DFT results

Task: estimate the SevenNet-0 (machine-learned potential) result for Zr$_4$AsSe$_3$S$_2$ (No. 12).
Answer: bulk elastic modulus 56 GPa

Task: estimate the DFT (PBEsol) result for ScHf$_4$Zn$_5$ intermetallic (No. 123).
Answer: bulk elastic modulus 117 GPa

Task: estimate the DFT (PBEsol) result for Al2B3As3Sb2 (Imm2).
Answer: bulk elastic modulus 89 GPa

Task: estimate the DFT (PBEsol) result for ordered Hf$_{0.25}$Ti$_{0.75}$S$_2$ (No. 166).
Answer: bulk elastic modulus 51 GPa

Q: What does MACE-MPA-0+D3(BJ) (machine-learned potential) give for HgZn2S3 (Fdd2)?
A: The bulk elastic modulus is 71 GPa.

Q: What does PET-OMAD-S (machine-learned potential) give for YZr$_2$Ga intermetallic (No. 63)?
A: The bulk elastic modulus is 69 GPa.

Q: What does PET-OMat-S (machine-learned potential) give for Ti2CoNiSi2 (Pmc21)?
A: The bulk elastic modulus is 169 GPa.

Q: What does PET-OMat-S (machine-learned potential) give for BaRh2Zn (R3m)?
A: The bulk elastic modulus is 69 GPa.

Task: estimate the PET-OMat-S+D3(BJ) (machine-learned potential) result for Mg2HgZnSe4 (I-42m).
Answer: bulk elastic modulus 52 GPa

Q: What does HSE06 hybrid DFT give for Ta5Mo2 (R-3m)?
A: The bulk elastic modulus is 221 GPa.

Q: What does DFT (PBEsol) give for CdHg$_3$S$_2$Te$_2$ (No. 160)?
A: The bulk elastic modulus is 48 GPa.

Q: What does AM05 give for the niobium oxide Nb$_2$O$_5$ (No. 12) (remark: doubtful: a label or description may not fit the structure that was computed)?
A: The bulk elastic modulus is 69 GPa.

Task: estimate the DFT (PBEsol) result for Ta$_3$Nb$_2$VAs$_3$P$_3$ (No. 5).
Answer: bulk elastic modulus 192 GPa

Task: estimate the SevenNet-l3i5 (machine-learned potential) result for YBiO$_2$Se (No. 63).
Answer: bulk elastic modulus 78 GPa

Task: estimate the DFT (PBEsol) result for the lanthanum platinum silver silicide La$_2$Pt$_3$AgSi$_4$ (No. 115).
Answer: bulk elastic modulus 147 GPa

Task: estimate the PET-OMat-S (machine-learned potential) result for FeSbTe (Pnma) (remark: not the ground state).
Answer: bulk elastic modulus 31 GPa

Q: What does DFT-LDA give for Cs$_2$KRbCa$_4$Bi$_4$ (No. 107)?
A: The bulk elastic modulus is 20 GPa.

Task: estimate the PET-OMat-S (machine-learned potential) result for Zr$_3$RhCo$_2$Ga$_3$ intermetallic (No. 189).
Answer: bulk elastic modulus 143 GPa

Q: What does PET-MAD-S 1.6 (machine-learned potential) give for the cadmium zinc telluride CdZn$_5$Te$_6$ (No. 8)?
A: The bulk elastic modulus is 45 GPa.

Task: estimate the DFT (PBEsol) result for the palladium nickel boride PdNi$_3$B$_2$ (No. 42).
Answer: bulk elastic modulus 266 GPa

Q: What does HISS give for Zr$_3$GeO$_8$ (No. 215)?
A: The bulk elastic modulus is 255 GPa.

Q: What does DFT (PBEsol) give for Nb$_4$WC$_2$N$_3$ (No. 156)?
A: The bulk elastic modulus is 326 GPa.

Q: What does DFT (PBEsol) give for Mg2Pd3Sb (P-3m1)?
A: The bulk elastic modulus is 116 GPa.

Q: What does MACE-MPA-0+D3(BJ) (machine-learned potential) give for the zirconium titanium platinum sulfide Zr$_2$TiPtS$_8$ (No. 10)?
A: The bulk elastic modulus is 39 GPa.

Task: estimate the EAM (force field) result for Co$_4$Pd$_3$Pt intermetallic (No. 8).
Answer: bulk elastic modulus 200 GPa

Q: What does DFT (PBEsol) give for Mg$_6$Pt$_5$Ag intermetallic (No. 10)?
A: The bulk elastic modulus is 124 GPa.

Q: What does r2SCAN meta-GGA give for Mn$_2$Fe$_2$Co intermetallic (No. 166)?
A: The bulk elastic modulus is 305 GPa.

Task: estimate the MACE-MPA-0 (machine-learned potential) result for MnNi$_3$Te$_2$Se$_2$ (No. 35).
Answer: bulk elastic modulus 44 GPa

Task: estimate the MACE-MPA-0+D3(BJ) (machine-learned potential) result for the lutetium iridium oxide Lu$_6$IrO$_{12}$ (No. 148).
Answer: bulk elastic modulus 158 GPa

Q: What does r2SCAN meta-GGA give for the titanium nitride TiN?
A: The bulk elastic modulus is 296 GPa.
Experimentally, it has a bulk modulus of 292 GPa.

Q: What does DFT (PBEsol) give for Zr5AgSn3 (P63/mcm)?
A: The bulk elastic modulus is 119 GPa.

Q: What does MACE-MPA-0 (machine-learned potential) give for Zr6C3O2 (C2/m)?
A: The bulk elastic modulus is 181 GPa.